ordered Sn0.5Si0.5C (No. 186), Si_i^{0} center, cell size N_atoms = 32
functional: LDA
calculated energy of the lowest unoccupied state relative to the highest occupied state: 0.000 eV

FeC2N2Te2 (C2/m), sheet, 1 layer
functional: rev-vdW-DF2
directionally averaged hole effective mass (harmonic mean): 1.713 m_0

A-La2O3, Gd_La center, 1/12 substitution
functional: PBE
calculated widest DOS gap near the Fermi level E_F: 3.384 eV
calculated energy of the lowest unoccupied state relative to the highest occupied state: 3.384 eV
measured: undoped La2O3 (P-3m1): band gap 6.0 eV (approximate)

calcium iron phosphide (CaFe2P2), (101) film, thickness ≈ 7 Å, Sb substituted for the outermost P
functional: r²SCAN
magnetization M: 0.92 Bohr magnetons per atom

rhombohedral AlLaO3 (No. 167), (11-20) slab, 10.7 Å thin film
functional: r2SCAN+D3(BJ)-ATM
E_vac − E_CBM: 2.20 eV

niobium phosphide (NbP) (No. 109), (110) slab, 7.0 Å thin film
functional: LDA
remark: doubtful: it includes the strain energy of another functional's geometry
surface energy γ: 2.63 J/m^2

hexagonal close-packed Pd, (0001) slab, 9.1 Å thin film
functional: PBEsol
DOS near E_F (about ±0.2 eV): 2.250 states/eV per atom

tungsten phosphide (WP) (No. 187), (11-20) slab, 9.6 Å thin film
functional: revPBE
remark: doubtful: it includes the strain energy of another functional's geometry
surface energy γ: 2.27 J/m^2

D0c AlPt3, (101) slab, 8.9 Å thin film
functional: PBE
work function φ: 5.21 eV

Al2Ir (P4/mmm), neutral H interstitial, 24-atom cell
functional: r²SCAN
DOS near E_F (about ±0.4 eV): 0.242 states/eV per atom

GeS2Sb2Te2 (No. 160), sheet, 1 ML
functional: HSEsol
remark: doubtful: the step to a band edge, which was taken from another method's bands, may not hold here
E_vac − E_CBM: 4.24 eV

ordered Ga0.6Al0.4As (No. 160), (11-20) slab, 4.1 Å thin film
functional: PBE
E_vac − E_CBM: 3.66 eV